With GGA-PBEsol, we obtain for the band of the bend of OH bonded to Si (mixed with the Si-O stretch of OH bonded to Si; motion of the slab's own bonds; the higher in wavenumber of 2 such; one mode per cell) at the reacting site before the step O-SiMe3* + [AlMe2(OiPr)]2 → O-Al2Me3(OiPr)2* + SiMe4 (earlier: SiMe3(NMe2) binds at O-H and loses NMe2 as HNMe2) on α-cristobalite SiO2(101) with 4.9 single silanols per nm² (1.6 nm² cell) (remark: not checked against measurements) an IR band intensity per simulation cell (electric field along the surface normal) of 12 km/mol. Calculations on the band of the bend of NH bonded to two Si (mixed with the antisymmetric Si-N stretch of NH bonded to two Si; the higher in wavenumber of 2 such; one mode per cell) at the reacting site before the step N-HfCl(NH2)2* + NH3 → N-Hf(NH2)3* + HCl (earlier: HfCl4 binds at N-H and loses Cl as HCl, then NH3 replaces the grafted group's Cl with NH2, releasing HCl (twice)) on β-Si3N4(0001) with 6.0 NH2 and 6.0 NH per nm² (1.5 nm² cell) with r²SCAN+rVV10 (remark: not checked against measurements) yield an IR band intensity per simulation cell (electric field along the surface normal) of 3.7 km/mol.